formula, system, theory, remark, result
"NH2/NH-terminated β-Si3N4(0001) (6.0 and 6.0 nm⁻², respectively)", "reaction N-H* + SiH3Me → N-SiH2Me* + H2 (first ligand exchange), lateral cell size 1.50 nm²", transition-state theory on r²SCAN+rVV10, this method missed its lab check on barriers, decadic logarithm of the rate of passage over the barrier (s⁻¹ per empty site) starting from gas at 1 Torr and 100 °C -12.8; decadic logarithm of the rate of passage over the barrier (s⁻¹ per empty site) starting from gas at 1 Torr and 200 °C -9.7; decadic logarithm of the rate of passage over the barrier (s⁻¹ per empty site) starting from gas at 1 Torr and 300 °C -7.7; decadic logarithm of the rate of passage over the barrier (s⁻¹ per empty site) starting from gas at 1 Torr and 400 °C -6.2; decadic logarithm of the unimolecular rate constant (s⁻¹) for reaction of the adsorbed complex at 100 °C -6.8; decadic logarithm of the unimolecular rate constant (s⁻¹) for reaction of the adsorbed complex at 200 °C -3.0
otherwise H-terminated Si(110), "reaction SiH4(g) → SiH3* + H* (dissociative adsorption) at two top atoms that face each other across a trough (bare Si and bare Si), lateral cell area of 1.25 nm²", transition-state theory on RPBE//r²SCAN+rVV10, r2SCAN+rVV10 missed its lab check on barriers; a barrierless path may exist, "decadic logarithm of the rate per available site in 1/s, from the gas phase over the barrier, at 1 Torr and 400 °C 0.7; decadic logarithm of the rate per available site in 1/s, from the gas phase over the barrier, at 1 Torr and 600 °C 1.5; decadic logarithm of the rate per available site in 1/s, from the gas phase over the barrier, at 1 Torr and 800 °C 2.0; decadic logarithm of the rate per available site in 1/s, from the gas phase over the barrier, at 1 Torr and 1000 °C 2.4"
"hydroxylated α-Al2O3(0001), with 15.3 bridging OH per nm²", "reaction O-H* + SiMeCl3 → O-SiMeCl2* + HCl (first ligand exchange), lateral cell size 1.37 nm²", transition-state theory on r²SCAN+rVV10, this method missed its lab check on barriers, decadic logarithm of the rate of passage over the barrier (s⁻¹ per empty site) starting from gas at 1 Torr and 100 °C -7.3; decadic logarithm of the rate of passage over the barrier (s⁻¹ per empty site) starting from gas at 1 Torr and 200 °C -5.6; decadic logarithm of the rate of passage over the barrier (s⁻¹ per empty site) starting from gas at 1 Torr and 300 °C -4.5; decadic logarithm of the rate of passage over the barrier (s⁻¹ per empty site) starting from gas at 1 Torr and 400 °C -3.7; decadic logarithm of the unimolecular rate constant (s⁻¹) for reaction of the adsorbed complex at 100 °C -1.9; decadic logarithm of the unimolecular rate constant (s⁻¹) for reaction of the adsorbed complex at 200 °C 1.1
4H-SiC(0001) with a monolayer of H (one on each outermost Si atom), "etch step (*C)3Si• + COF2(g) → (*C)3SiF + COF(g) (the dangling bond taking F from COF2), 0.98 nm² slab model", transition-state theory on RPBE//r²SCAN+rVV10, r2SCAN+rVV10 missed its lab check on barriers; on the hexagonally stacked one of this polytype's two terraces; semilocal DFT tends to lower or remove radicals' barriers, log base 10 of the number of barrier crossings per second per open site from the gas at 25 °C and 1 Torr -13.5; log base 10 of the number of barrier crossings per second per open site from the gas at 250 °C and 1 Torr -6.4; log base 10 of the number of barrier crossings per second per open site from the gas at 600 °C and 1 Torr -2.3
"bixbyite-structure In2O3(111) after fluorination, 10.1 F·nm⁻²", "etch step *InF3 + HF(g) → *InF3-F + H (on 1 O) (HF splitting its H-F bond), at a site with one In that starts bonded to O at 2.09, O at 2.17, O at 2.29, F at 2.11, F at 2.16 and F at 2.24 Å, 1.78 nm² cell", transition-state theory on HSE06-D3(BJ)//r²SCAN+rVV10, "not checked against measurements; a barrierless path may exist; a higher saddle may lie on the way; a lower path may exist; a surface atom is also pulled from its site; the surface has many forms, and lower ones may exist", log base 10 of the number of barrier crossings per second per open site from the gas at 250 °C and 1 Torr -2.7; log base 10 of the number of barrier crossings per second per open site from the gas at 600 °C and 1 Torr -0.6; decadic logarithm of the barrier-crossing rate constant in s⁻¹ from the adsorbed state at 25 °C -9.2; decadic logarithm of the barrier-crossing rate constant in s⁻¹ from the adsorbed state at 250 °C 0.4; decadic logarithm of the barrier-crossing rate constant in s⁻¹ from the adsorbed state at 600 °C 5.6
clean β2(2×4) reconstruction of InAs(001), "reaction Ga(CH3)3(g) → Ga(CH3)2* + CH3* (dissociative adsorption) at the two atoms of one dimer (bare As and bare As), top dimer, 2.96 nm² surface cell", transition-state theory on HSE06-D3(BJ)//r²SCAN+rVV10, r2SCAN+rVV10 missed its lab check on barriers, "decadic logarithm of the rate per available site in 1/s, from the gas phase over the barrier, at 1 Torr and 400 °C -3.3; decadic logarithm of the rate per available site in 1/s, from the gas phase over the barrier, at 1 Torr and 550 °C -2.5; decadic logarithm of the rate per available site in 1/s, from the gas phase over the barrier, at 1 Torr and 700 °C -1.9; log k (base 10, s⁻¹) referenced to the adsorbed state, T = 400 °C 3.2; log k (base 10, s⁻¹) referenced to the adsorbed state, T = 550 °C 5.0; log k (base 10, s⁻¹) referenced to the adsorbed state, T = 700 °C 6.3"
"SiO2(101) (α-cristobalite, 4.9 single silanols/nm²)", "reaction O-H* + AsCl3 → O-AsCl2* + HCl (first ligand exchange), lateral cell size 1.63 nm²", transition-state theory on HSE06-D3(BJ)//r²SCAN+rVV10 with a ωB97M-V cluster correction, r2SCAN+rVV10 missed its lab check on barriers, decadic logarithm of the rate of passage over the barrier (s⁻¹ per empty site) starting from gas at 1 Torr and 100 °C -5.6; decadic logarithm of the rate of passage over the barrier (s⁻¹ per empty site) starting from gas at 1 Torr and 200 °C -4.4; decadic logarithm of the rate of passage over the barrier (s⁻¹ per empty site) starting from gas at 1 Torr and 300 °C -3.6; decadic logarithm of the rate of passage over the barrier (s⁻¹ per empty site) starting from gas at 1 Torr and 400 °C -3.0; decadic logarithm of the unimolecular rate constant (s⁻¹) for reaction of the adsorbed complex at 100 °C -1.8; decadic logarithm of the unimolecular rate constant (s⁻¹) for reaction of the adsorbed complex at 200 °C 1.0
bare monoclinic WO3(001), "reaction H2O → OH* + H* (dissociative adsorption), 1.08 nm² cell", transition-state theory on RPBE//r²SCAN+rVV10, r2SCAN+rVV10 missed its lab check on barriers, "decadic logarithm of the rate per available site in 1/s, from the gas phase over the barrier, at 1 Torr and 200 °C -8.1; decadic logarithm of the rate per available site in 1/s, from the gas phase over the barrier, at 1 Torr and 300 °C -6.4; decadic logarithm of the rate per available site in 1/s, from the gas phase over the barrier, at 1 Torr and 400 °C -5.2; log k (base 10, s⁻¹) referenced to the adsorbed state, T = 100 °C -3.4; log k (base 10, s⁻¹) referenced to the adsorbed state, T = 200 °C -0.1; log k (base 10, s⁻¹) referenced to the adsorbed state, T = 300 °C 2.1"